First-principles data

At the r2SCAN-D4//ωB97X-D3(BJ) level, the SbF + Br channel of gas-phase SbFBr dissociation (remark: not checked against measurements) shows an energy required to break the bond at T = 0 K of 2.89 eV.
At the harmonic transition-state theory on RPBE//rev-vdW-DF2 level, the reaction Ru(EtCp)(dmpd)* → Ru(dmpd)* + (EtCp)* on Ru(0001) precovered with 1.3 (EtCp) per nm² (1.59 nm² cell, dmpd: 2,4-dimethylpentadienyl) (remark: any barrier to entering the layer is left out; DFT didn't follow the whole path; the saddle is mainly another motion than the bond's breaking; may be too fast, as any rise to the separated fragments isn't counted) shows a log10 γ (reaction probability per gas-phase collision with the surface, no blocking by the layer, 300 °C) of -26.4.
According to ωB97M-V//ωB97X-D3(BJ), Cl⁻ formation from gas-phase AlClBr⁻ by neutral loss of AlBr (remark: not checked against measurements) has a D(0 K) of 1.80 eV.
According to r2SCAN+rVV10, a free-standing (111) film of 3 cation layers cut from polar orthorhombic (Pca21) ZrO2 (polar axis c, with 4 H2O taken up on each face and 1 × (H⁺ taken off on the positive face and H⁺ added on the negative face) per 46 Å² cell) (remark: not checked against measurements) has a mean QTAIM charge of the cations in cation plane 1 from the surface at the positive end of the polarization of 2.68 e, a mean QTAIM charge of the cations in cation plane 2 from the surface at the positive end of the polarization of 2.68 e and a mean QTAIM charge of the cations in cation plane 3 from the surface at the positive end of the polarization of 2.68 e.
At the RPBE//rev-vdW-DF2 level, CH3C(CH2)O* dissociation to CH3C(CH)O* + H* on the TiN(100) surface exposing both N and Ti shows an activation energy from the adsorbed reactant of 1.27 eV.
According to r2SCAN, an O atom (bonded to 1 In and 4 Zn at 1.99 to 2.44 Å) in amorphous In-Zn oxide (In:Zn = 1:3) (defect-free, quenched sample 4) (remark: such values missed their lab check; a learned potential made the glass) has a ¹⁷O quadrupolar coupling constant C_Q of 2.74 MHz and an EFG asymmetry parameter η of 0.31.
According to rev-vdW-DF2, CpH adsorbed on Ni-terminated δ-Ni2Si(100) (axes b < a < c) has a closest C(ads)–Ni(surf) contact of 2.08 Å and a d_max(C-C) within the adsorbate of 1.52 Å.
According to r2SCAN+rVV10, an uncharged 180° domain wall in an SnS-type monolayer of SnSe (at -2% strain along the armchair axis with the other axis held, started between two rows, two walls per 10 cells) (remark: not checked against measurements; the wall may be at a saddle, and functionals differ widely) has a domain wall energy (negative if stripe domains are favored) of 31.73 meV/Å, a wall width (from the steepest gradient between rows) of 9.5 Å and a ratio of the peak polar displacement between domain walls to that of the monodomain layer of 0.94.
At the r2SCAN-D4//ωB97X-D3(BJ) level, the gas-phase dissociative ionization e⁻ + Se(NH2)2 → Se(NH2) + NH2⁺ + 2 e⁻ (remark: not checked against measurements) shows a thermochemical threshold at 0 K of 13.22 eV.
According to HSE06 on r2SCAN geometries, an In atom (bonded to 4 O and 1 H; to 5 O without the defect; 2.05 Å from the defect) at an O vacancy holding one H (charge +1; as H on metal; the missing O was bonded to 3 In; nearest metals In at 2.1 Å, In at 2.2 Å, In at 2.6 Å, Zn at 3.3 Å and Zn at 3.5 Å) in amorphous indium gallium zinc oxide with an atomic ratio of In:Ga:Zn = 3:1:2 (remark: such values missed their lab check, which had only other elements; a learned potential made the glass) has a ¹¹⁵In quadrupole coupling C_Q (eQV_zz/h) of 299 MHz.
According to B2GP-PLYP-D3(BJ)//ωB97X-D3(BJ), electron attachment to an isolated Co(CO)(NO)(PH3) molecule with dissociation into neutral Co(CO)(PH3) and the NO⁻ anion (remark: not checked against measurements; the double hybrid and the other functionals disagree; spin-contaminated) has a thermochemical threshold at 0 K of 0.71 eV.
At the LAK on r2SCAN geometries level, an In atom (bonded to 5 O; 3.08 Å from the defect) at an O vacancy holding two H (charge 0; as two H on metals; the missing O was bonded to 3 In and 1 Ga; nearest metals In at 2.2 Å, In at 2.2 Å, In at 2.2 Å, Ga at 2.3 Å and In at 3.1 Å) in amorphous In-Ga-Zn oxide (In:Ga:Zn = 4:1:1) (remark: such values missed their lab check, which had only other elements; a learned potential made the glass) shows a ¹¹⁵In quadrupole coupling C_Q (eQV_zz/h) of -113 MHz.
According to RPBE + transition-state theory with a kT/h prefactor, an undercoordinated C atom with three Si neighbours near the interface of 4H-SiC/SiO2 on the polar faces of the 4H-SiC (0.8 Å into the 4H-SiC from interface 2, the C face, (000-1), of 4H-SiC against SiO2, total charge 0, reaction: C-H + HCl → C-Cl + H2) (remark: one path at one site in one model; not checked against measurements) has a log10 of the zero-point-energy-corrected forward reaction frequency in Hz (s⁻¹) at 125 °C of -65.3, a log10 of the zero-point-energy-corrected forward reaction frequency in Hz (s⁻¹) at 400 °C of -33.1, a log10(k_reverse [s⁻¹]) at 125 °C, incl. ZPE of -34.7 and a log10(k_reverse [s⁻¹]) at 400 °C, incl. ZPE of -15.0.
According to rev-vdW-DF2//r2SCAN+rVV10, the reaction Mo(CO)3(cht·H)* + H2 → MoH(CO)3(cht·H)* + H* (with that H on an atom that held the fragment) on amorphous SiO2 with 4.1 OH per nm², carrying the product of O-H* + Mo(cht)(CO)3 → O-Mo(CO)3(cht·H)* (lateral cell area: 1.45 nm²) (remark: not checked against measurements; a lower path may exist; one patch of a glass that a learned potential made; the reference surface relaxed to a lower form; the slab has a lower form) has an energy of the transition state with respect to the separated reactants of 1.23 eV.
At the RPBE//rev-vdW-DF2 level, the reaction MoCp2* → Mo(cyclo[CCHCHCHCH])(Cp)* + H* on Mo(111) (remark: this method puts whole depositions too far uphill) shows a reaction energy with each species adsorbed separately of -0.20 eV.
According to r2SCAN, an O atom (bonded to 2 In and 2 Zn at 2.01 to 2.23 Å) in amorphous InZnO_x (In/Zn = 1/1) (quenched, defect-free, sample ID 2) (remark: such values missed their lab check; a learned potential made the glass) has a ¹⁷O quadrupolar coupling constant C_Q of -3.27 MHz and an EFG asymmetry parameter η of 0.83.
At the r2SCAN level, Mo on C's site in C in Fd-3m (charge +1, 1 unpaired electron) (remark: rough, as its electronic state depends on the k-points) shows a Mo off-site displacement Δr of 0.05 Å.
According to PBEsol ΔSCF on r2SCAN geometries, an O atom (bonded to 3 Al at 1.77 to 1.87 Å; 4.7 Å into the amorphous Al2O3 from the electrode's outer plane) in a stack of a-Al2O3 between two Mo(110) contacts (6.2 extra O/nm²) (remark: atoms' shifts narrowly missed their lab check; one small model of the interface; the stack has a lower, rebuilt form; the shift's zero is unsure by a few tenths of an eV) has a ΔBE(O 1s) vs. the mean in amorphous Al2O3 at 3–5.5 Å from the metal of 0.06 eV, an initial-state O 1s core-level BE shift (zero at the mean line 3–5.5 Å from the metal in amorphous Al2O3) of 0.00 eV and a final-state (relaxation) component of the O 1s chemical shift referenced to the mean peak position in amorphous Al2O3 at 3 to 5.5 Å from the metal of 0.06 eV.
At the LAK with a full core hole on r2SCAN geometries level, an O atom (neighbours In at 2.07 Å (which has 5 O), In at 2.11 Å (5 O), In at 2.18 Å (6 O)) in InGaZnO4 in the amorphous phase (quenched structure 2, no defects, broadening of 1 eV, energy axis shifted so the ZnO peak matches experiment) (remark: such values missed their lab check; a learned potential made the glass) shows a rising-edge energy at 0.25 Mb in the O K-edge absorption spectrum of 531.19 eV, a center of mass of the O K-edge XAS spectrum between 528 and 548 eV of 538.21 eV, an O K-edge XAS peak position (1st of 4 peaks) of 532.7 eV, an O K-edge photoabsorption peak location (no. 2 of 4) of 536.4 eV, an E_peak (O K-edge absorption, peak 3 of 4) of 539.0 eV and a 4th peak energy in O K-XANES (of 4 peaks) of 543.5 eV.
According to r2SCAN ΔSCF on r2SCAN+rVV10 geometries, a C atom (bonded to H, O and 2 C) of intact adsorbed AlMe2(OiPr) on clean RuAl(110) slab (coverage = 1.00/nm2) (remark: its lab check passed, but had no case like this; at best metastable, as a reacted form is lower) has a C 1s core-electron binding energy (CEBE) from EF on a scale anchored to one measured line of 286.64 eV.
According to ωB97X-D3(BJ), gaseous W(OH)2⁺ (quartet, cation of: dihydroxotungsten) has a Hirshfeld charge on W of 0.94 e, a net charge of each hydroxo group from Hirshfeld population analysis of 0.03 e, a W Hirshfeld spin population of 3.00 and a spin population of each hydroxido ligand (Hirshfeld) of 0.00.
At the r2SCAN-D4/SMD//B3LYP-D4 level, the aqueous cleavage of the Si-Si bond of Si(OH)3-SiH3 (a cluster model of silicon) by H3PO4 (3 further explicit waters, etchant at 1 mol/L, associative path) (remark: this method missed its lab check) shows a ΔG‡ at 25 °C (maximum rise in G from the reactants or any prior minimum) of 91.7 kJ/mol and a per-bond log10 TST rate (rate in s⁻¹) for 1 M etchant at T = 25 °C of -3.3.
According to r2SCAN, an In atom (neighbours O at 2.11, 2.19, 2.24, 2.26 and 2.27 Å; H at 1.86 Å; nearest metal In at 3.26 Å; 1.86 Å from the defect) at interstitial H (charge -1; as H on metal; nearest metals In at 1.9 Å, In at 2.0 Å, Zn at 3.1 Å, Zn at 3.3 Å and Zn at 3.5 Å) in amorphous indium gallium zinc oxide with an atomic ratio of In:Ga:Zn = 2:1:2 (remark: such values missed their lab check, which had only other elements; a learned potential made the glass; usually not the lowest form at this charge; includes a lasting rearrangement of the glass; the sign means little, as η is near 1) has a ¹¹⁵In quadrupole coupling C_Q (eQV_zz/h) of 119 MHz and an EFG asymmetry parameter η of 0.90.
According to LAK + Landauer transport, the asymmetric 52.2° grain boundary (3 -4 0)/(2 -11 10) (Σ75) in fcc Ag (remark: the same calculation in r2SCAN missed its lab check; a form of nearly equal energy has another resistance; a lower structure may exist; may depend on the cell's size; may not be converged) has an area-specific resistance of 0.175 fΩ m², a mean reflection coefficient for electrons of 13.6 % and a ballistic Landauer conductance per unit area of 0.7802 ×10¹⁵ S/m².